Computed values

r²SCAN+rVV10 on rev-vdW-DF2 geometries gives an ordered monolayer of the phosphonic acid C11H23O3P (R-PO(OH)2 → RPO3H* + H*, R = undec-10-enyl, H* on a surface anion) on HfO$_{2}$(001) (monoclinic, clean surface) (remark: this kind of calculation missed its lab check; at one density or more, includes a rearrangement of the surface; at one density or more, protons moved, so the layer isn't quite the equation's product) a packing density with the lowest energy per molecule (out of 2.53 and 3.79) of 2.53 molecules/nm².
DFT-PBEsol gives the band of the Mo-C stretch of C bonded to three Mo, O and W (mixed with the skeletal bend at C bonded to O and W; skeletal bend at W bonded to five C and four Mo; the higher in wavenumber of 2 such; one mode per cell) at the reacting site after the step W(CO)6 → W(CO)5* + CO* on bare (110)-oriented Mo (supercell cross-section 1.1 nm²) (remark: such values missed their lab check in r2SCAN+rVV10; the product may have lower forms) a harmonic wavenumber of 458 cm-1.
DFT-r2SCAN predicts that an Zn atom dissolved interstitially in amorphous InGaZnO$_{4}$ (total charge +2, sample mean over the set of cells) (remark: a learned potential made the glass) has a strain energy of the glass (at the transition state of migration) of 3.06 eV.
transition-state theory on HSE06-D3(BJ)//r²SCAN+rVV10 predicts that the reaction C2H5* + H* → C2H6(g) (recombinative desorption) at two bonded surface atoms (Ga-C2H5 and As-H) on otherwise clean GaAs(111)A with the 2×2 reconstruction (periodic surface cell, 1.66 nm²) (remark: r2SCAN+rVV10 missed its lab check on barriers; a higher saddle may lie on the way) has a log10 of the rate constant of crossing the barrier in s⁻¹ (400 °C) of 2.4, a log10 of the rate constant of crossing the barrier in s⁻¹ (550 °C) of 4.3 and a log10 of the rate constant of crossing the barrier in s⁻¹ (700 °C) of 5.7.
DFT-r2SCAN predicts that iron incorporated on the titanium sublattice in TiC (space group Fm-3m) has a Bader charge of Fe of 1.15 e, a magnetic moment of Fe of 2.33 μB and a shortest Fe-C distance of 2.12 Å.
PBEsol ΔSCF on r²SCAN geometries gives Ge on Al's site next to Y on Al's site in alpha-Al2O3 (space group R-3c) (charge +1, atom: Ge with 6 O at 1.87 to 1.94 Å, part of the defect) (remark: such values missed their lab check) a core-level Ge 2p binding-energy shift (relative to Ge on Al's site at charge +1) of -0.18 eV.
r²SCAN with semicore states predicts that the 48 Ga atoms in amorphous indium-gallium oxide (1:2 In:Ga) (defect-free quenched configuration #4) (remark: such values missed their lab check; a learned potential made the glass) has a mean size of the quadrupole coupling C_Q of ⁷¹Ga (over all) of 18.2 MHz, a mean size of the quadrupole coupling C_Q of ⁷¹Ga (over the 26 bonded to 4 O) of 20.1 MHz, a mean size of the quadrupole coupling C_Q of ⁷¹Ga (over the 19 bonded to 5 O) of 16.8 MHz and a mean size of the quadrupole coupling C_Q of ⁷¹Ga (over the 3 bonded to 6 O) of 10.1 MHz.
r²SCAN+rVV10 gives a freestanding (010)-oriented ZrO$_{2}$ thin film 5 cation layers thick, cut from the ferroelectric orthorhombic Pca2_1 phase (polar along c, both faces bare) (remark: not checked against measurements; it may have no barrier to the lower form; only metastable) a mean bond length of O bound to 4 cations (at the face with the lower vacuum level) of 2.24 Å and a mean Bader charge of O bound to 4 cations (at the face with the lower vacuum level) of -1.38 e.
r²SCAN on HSE06 geometries gives silver at a substitutional site complexed with a hydrogen interstitial defect in Si-I (charge 0, spin 1, about C3v symmetry, nucleus: Ag with 1 H at 1.96 Å and 3 Si at 2.43 to 2.44 Å, part of the defect, 2.43 Å from the atom with the most spin) (remark: not fully relaxed) a net spin on the atom (in its Voronoi cell) of 0.246 electrons.
rev-vdW-DF2 gives the reaction HfSi(s) + SiH4(g) → HfSi2(s) + 2 H2(g) (remark: not checked against measurements) an electronic reaction energy of -0.30 eV, a reaction free energy with each gas at 1 bar (200 °C) of -0.83 eV, a reaction free energy with each gas at 1 bar (300 °C) of -0.92 eV and a reaction free energy with each gas at 1 bar (400 °C) of -1.03 eV.
RPBE//rev-vdW-DF2 predicts that Al(CH$_{3}$)$_{2}$ adsorbed on the Al/Ni-terminated (110) surface of NiAl at an acetylacetonate precoverage of 2.4 nm⁻² (1.64 nm² cell, acac: acetylacetonate) (remark: the same calculation in rev-vdW-DF2 missed its lab check on clean surfaces; the clean surface's cell may differ in width) has a change in adsorption energy from the clean surface (positive if weaker) of 0.42 eV.
r²SCAN on HSE06 geometries gives a germanium-vacancy complex in C (space group Fd-3m) (charge +1, spin 1/2, about C2h symmetry, nucleus: C with 4 C at 1.53 to 1.55 Å, 2.44 Å from the atom with the most spin, mean of 4 alike) a net spin on the atom (in its Voronoi cell) of 0.018 electrons.